First-principles data

[r²SCAN] amorphous In-Ga oxide (In:Ga = 1:2), O atom (bonded to 3 Ga; 3.18 Å from the defect) at interstitial H (charge +1; as a hydroxyl; nearest metals Ga at 2.2 Å, Ga at 2.4 Å, Ga at 2.5 Å, In at 2.9 Å and Ga at 3.3 Å) (remark: not checked against measurements; a learned potential made the glass; without the cell's charged background, about 0.2 eV higher per unit of positive charge; with the core hole its sign may differ): initial-state contribution to the O 1s binding energy shift from the average over O atoms in the defect-free film = 0.11 eV, ΔEB(O 1s, initial state) with respect to the same site in the defect-free cell = -0.20 eV
[r2SCAN+rVV10//rev-vdW-DF2] reaction CH₃CH(CH₃)OH* → CH₃CH(CH₂)OH* + H* on Ru(0001) precovered with 0.6 p-cymene per nm², 1.59 nm² cell, cymene: p-cymene (remark: the same calculation in rev-vdW-DF2 missed its lab check on clean surfaces' barriers; the clean surface's cell may differ in width): change in apparent activation energy relative to the clean surface, both measured from the gas phase = 0.18 eV
[r²SCAN] interstitial O in amorphous In-Ga oxide (In:Ga = 1:1), charge -1, with O bonded to Ga at 1.94 Å, In at 2.05 Å, In at 2.06 Å (remark: a learned potential made the glass): net charge on that O (Bader partitioning) = -1.27 e
[collision-limit rate theory on ωB97M-V//ωB97X-D3(BJ)] exchange reaction InHCl₂(g) + BH₃(g) → InH₂Cl(g) + BH₂Cl(g) (remark: not checked against measurements; no saddle was found, and the real rate may be far lower): common logarithm of an upper bound on the second-order rate coefficient in cm³ molecule⁻¹ s⁻¹ at 100 °C in the infinite-pressure limit = -9.9, common logarithm of an upper bound on the second-order rate coefficient in cm³ molecule⁻¹ s⁻¹ at 200 °C in the infinite-pressure limit = -9.7, common logarithm of an upper bound on the second-order rate coefficient in cm³ molecule⁻¹ s⁻¹ at 300 °C in the infinite-pressure limit = -9.6, common logarithm of an upper bound on the second-order rate coefficient in cm³ molecule⁻¹ s⁻¹ at 400 °C in the infinite-pressure limit = -9.5
[transition-state theory on HSE06-D3(BJ)//r2SCAN+rVV10] Ge(111):H with one H per top Ge, etch step Br2(g) → Br (on a further Ge) + Br (on the site's own Ge), with the surface's Ge-Ge and Ge-Ge (the named bond) parted (the first reaction of Br2 near the Ge-Ge back bond of (*Ge)2GeBr2; once the site has reacted with 1 HBr), surface unit cell of 1.25 nm² (remark: r2SCAN+rVV10 missed its lab check on barriers; a lower path may exist; another bond may react more easily): log10 r (r in s⁻¹ per free site) from the gas phase at 1 Torr, 25 °C = -5.1, log10 r (r in s⁻¹ per free site) from the gas phase at 1 Torr, 250 °C = -1.9, log10 r (r in s⁻¹ per free site) from the gas phase at 1 Torr, 600 °C = 0.0, log10 k_ads→TS (s⁻¹) at 25 °C, adsorbed state as reactant = -2.7, log10 k_ads→TS (s⁻¹) at 250 °C, adsorbed state as reactant = 4.0, log10 k_ads→TS (s⁻¹) at 600 °C, adsorbed state as reactant = 7.5
[r2SCAN ΔSCF on r2SCAN+rVV10 geometries] hydroxylated monoclinic HfO₂(1̄11) surface (2.3 terminal OH/nm², 2.3 bridging OH/nm²), surface Hf atom (bonded to 6 O, and to N of the adsorbate; 1.5 Å below the adsorbate-free surface's top heavy atom) beside intact adsorbed HNEt2, coverage = 0.76/nm2 (remark: its lab check passed, but had no case like this; less sure for a transition metal in a compound): Hf 4f7/2 core-level shift with respect to the substrate line = 0.16 eV, Hf 4f7/2 BE shift from the substrate line (initial-state part only) = 0.11 eV, core-hole screening contribution to the Hf 4f7/2 BE shift relative to the substrate signal = 0.05 eV
[r2SCAN+rVV10] pristine W(110) surface, reaction NMe2* + H* → HNMe2 (ligand's removal by adsorbed hydrogen; following HNMe2 → NMe2* + H*), surface cell area 1.13 nm² (remark: not checked against measurements): activation energy = 1.74 eV, reverse activation barrier measured from the adsorbed final state = 0.85 eV, overall kinetic barrier for reaction and desorption (largest cumulative climb between any state and a later one) = 2.45 eV
[HSE] interstitial O near the interface of HfO2 on Ge(001), 0.5 Å into the Ge from interface 1, the upper (001) face of Ge against HfO2, bonded to 2 Ge at charge +2, bonded to 1 Ge + 1 Hf at charge -2 (remark: one site in one model; this method missed its lab check): isotropic hyperfine coupling constant A_iso of the 73Ge nucleus with the most spin density, charge state +1 = -183.8 MHz